* reaction of adsorbed RuCl2(CO)3 with adsorbed AlH2 to form adsorbed RuCl(CO)3 and AlH2Cl on Ru(0001): harmonic transition-state theory on optB88-vdW//rev-vdW-DF2 (remark: the same calculation in rev-vdW-DF2 missed its lab check on barriers; the barrier may be too low, as DFT didn't follow the whole path) common logarithm of the rate constant of the forward reaction in s⁻¹ per site, at 200 °C and unit coverages 10.2, common logarithm of the rate constant of the forward reaction in s⁻¹ per site, at 300 °C and unit coverages 10.6, common logarithm of the rate constant of the forward reaction in s⁻¹ per site, at 400 °C and unit coverages 10.9, log10 of the backward rate constant in site⁻¹ s⁻¹ at 300 °C and unit coverages 2.0
* the reaction Mo(C6H6)2* + O* → Mo(cyclo[CCHCHCHCHCH])(C6H6)* + OH* on Mo(110) precovered with 9.1 O per nm², 1.75 nm² cell: harmonic transition-state theory on r2SCAN+rVV10//rev-vdW-DF2 (remark: the same calculation in rev-vdW-DF2 missed its lab check on clean surfaces' barriers; the barrier may be far too high, as the path may not begin at the reactant's lowest pose; may be too fast, as any rise to the separated fragments isn't counted) common logarithm of the rate constant of the forward reaction in s⁻¹ per site, at 200 °C and unit coverages -8.3, common logarithm of the rate constant of the forward reaction in s⁻¹ per site, at 300 °C and unit coverages -4.6, common logarithm of the rate constant of the forward reaction in s⁻¹ per site, at 400 °C and unit coverages -2.0